We ran r²SCAN-D4//ωB97X-D3(BJ) on cleavage of the GeH2–Br bond in gas-phase GeH2Br (remark: not checked against measurements) and found that its bond cleavage energy at 0 K is 2.74 eV.
When cleavage of the Ir(PF3)3–H bond in gas-phase IrH(PF3)3 is calculated with r²SCAN-D4//ωB97X-D3(BJ) (remark: not checked against measurements), the bond cleavage energy at 0 K is 3.41 eV.
When B(SiH3)3 → B(SiH3)2 + SiH3 (gas phase) is calculated with ωB97M-V//ωB97X-D3(BJ) (remark: not checked against measurements), the bond cleavage energy at 0 K is 3.51 eV.
When the gas-phase dissociation ReO(NMe2) → Re(NMe2) + O is calculated with B2GP-PLYP-D3(BJ)//ωB97X-D3(BJ) (remark: not checked against measurements), the bond cleavage energy at 0 K is 7.13 eV.
We ran ωB97M-V//ωB97X-D3(BJ) on the gas-phase dissociation TiCl2(NH2)2 → TiCl(NH2)2 + Cl (remark: not checked against measurements) and found that its bond cleavage energy at 0 K is 4.07 eV.
When the gas-phase dissociation CuCl(SMe2) → Cu(SMe2) + Cl is calculated with CCSD(T)//ωB97X-D3(BJ) (remark: not checked against measurements), the bond cleavage energy at 0 K is 5.08 eV.
When cleavage of the IrFCl–F bond in gas-phase IrF2Cl is calculated with ωB97M-V//ωB97X-D3(BJ) (remark: not checked against measurements), the bond cleavage energy at 0 K is 3.26 eV.
We ran ωB97M-V//ωB97X-D3(BJ) on the gas-phase dissociation IrCp(C2H4)(CO) → IrCp(CO) + C2H4 (remark: not checked against measurements; a ground state's spin is unsure) and found that its bond cleavage energy at 0 K is 2.59 eV.
When cleavage of the Si(SiH3)F2–F bond in gas-phase Si(SiH3)F3 is calculated with B2GP-PLYP-D3(BJ)//ωB97X-D3(BJ) (remark: not checked against measurements), the bond cleavage energy at 0 K is 6.78 eV.
We ran PBE0-D3(BJ)//ωB97X-D3(BJ) on cleavage of the RuI(CO)2–I bond in gas-phase RuI2(CO)2 (remark: not checked against measurements) and found that its bond cleavage energy at 0 K is 2.13 eV.
When the gas-phase dissociation MoMeF5 → MoF5 + CH3 is calculated with B2GP-PLYP-D3(BJ)//ωB97X-D3(BJ) (remark: not checked against measurements), the bond cleavage energy at 0 K is 1.06 eV.
We ran CCSD(T)//ωB97X-D3(BJ) on the gas-phase dissociation PMe2(NHMe) → PMe2 + NHMe (remark: not checked against measurements) and found that its bond cleavage energy at 0 K is 3.22 eV.
When the gas-phase dissociation ZnH(OEt) → Zn(OEt) + H is calculated with ωB97M-V//ωB97X-D3(BJ) (remark: not checked against measurements), the bond cleavage energy at 0 K is 3.49 eV.
We ran ωB97M-V//ωB97X-D3(BJ) on the gas-phase dissociation V(OMe) → V + OCH3 (remark: not checked against measurements; a ground state's spin is unsure) and found that its bond cleavage energy at 0 K is 3.70 eV.
When the gas-phase dissociation BH2(OH2) → BH(OH2) + H is calculated with B2GP-PLYP-D3(BJ)//ωB97X-D3(BJ) (remark: not checked against measurements; a structure keeps a stray imaginary mode; the neutral has a lower form), the bond cleavage energy at 0 K is 3.80 eV.
When cleavage of the CF3CO–F bond in gas-phase CF3COF (parent molecule: trifluoroacetyl fluoride) is calculated with CCSD(T)//ωB97X-D3(BJ) (remark: not checked against measurements), the bond cleavage energy at 0 K is 5.05 eV.